First-principles data

Within r²SCAN, a neutral Se vacancy in Sr3SeTe2 (P-6m2) (24-atom cell) is found to have a mean outward shift of the defect site's first shell of neighbours of 0.025 Å and a largest shift of a host atom of 0.025 Å.
Within PBE, a neutral Na monovacancy in LaNaOSe (#160) (supercell of 28 atoms) is found to have a mean outward shift of the defect site's first shell of neighbours of 0.024 Å and a largest shift of a host atom of 0.105 Å.
Within PBE, a neutral Ge-on-Sn antisite (site 1 of 2) in Sn3GeO8 (C2/m) (36-atom cell) is found to have a mean outward shift of the defect site's first shell of neighbours of -0.119 Å and a largest shift of a host atom of 0.144 Å.
Within PBE+D3(BJ), a neutral Se antisite on the S site in HfSSe (#156) (supercell of 27 atoms) is found to have a mean outward shift of the defect site's first shell of neighbours of 0.023 Å and a largest shift of a host atom of 0.023 Å.